DFT results

HSE12 gives CaMg2Pt3 [P4/mmm] (remark: without LO-TO splitting) a top zone-centre optical mode of 324 1/cm.
r2SCAN predicts that BaLuO6I [P312] ((0001) plane strained biaxially by +2%) (remark: without LO-TO splitting) has a top zone-centre optical mode of 678 1/cm.
PET-OMat-S+D3(BJ) (machine-learned potential) predicts that AgSnSb [F-43m] (+1.5% uniaxial strain along [001]) (remark: without LO-TO splitting) has a top zone-centre optical mode of 116 1/cm.
r2SCAN gives delta-Pd2Al3 ((11-20) plane strained biaxially by -1%) (remark: without LO-TO splitting) a top zone-centre optical mode of 352 1/cm.
HISS predicts that KIBr2 [P63/mmc] (remark: without LO-TO splitting) has a top zone-centre optical mode of 211 1/cm.
PBEsol predicts that Al2PAs [P3m1] (at 2 GPa) (remark: without LO-TO splitting) has a top zone-centre optical mode of 426 1/cm.
HSE06 predicts that MoN [P63/mmc] (uniaxially strained by +1% along [0001]) (remark: without LO-TO splitting) has a top zone-centre optical mode of 635 1/cm.
PET-OMat-S (machine-learned potential) gives CoMo [Pm-3m] (remark: not the ground state; without LO-TO splitting) a top zone-centre optical mode of 111 1/cm.
r2SCAN gives α-SnS (uniaxially strained by -1.5% along [010]) (remark: without LO-TO splitting) a top zone-centre optical mode of 296 1/cm.
rVV10 predicts that Al2AsPSe8 [P1] (in the Sc2AsPSe8 lattice) (remark: without LO-TO splitting) has a top zone-centre optical mode of 389 1/cm.
HSE06 predicts that TiTaWAl [F-43m] (remark: without LO-TO splitting) has a top zone-centre optical mode of 327 1/cm.
HSE06 gives Pd2Tl3 [P-3m1] (remark: without LO-TO splitting) a top zone-centre optical mode of 145 1/cm.
r2SCAN gives TiV4W [F-43m] (remark: without LO-TO splitting) a top zone-centre optical mode of 386 1/cm.
rigid-ion Morse (force field) predicts that ordered Mg0.6Zn0.4O [C2/m] ((010) plane strained biaxially by +0.75%) (remark: without LO-TO splitting) has a top zone-centre optical mode of 655 1/cm.
MACE-MPA-0+D3(BJ) (machine-learned potential) predicts that thortveitite-type Sc2Ge2O7 ((100)-plane biaxial strain: +1.5%, cell clamped out of plane) (remark: without LO-TO splitting) has a top zone-centre optical mode of 919 1/cm.
PBEsol predicts that AlRh6Si4 [P-6m2] (remark: without LO-TO splitting) has a top zone-centre optical mode of 456 1/cm.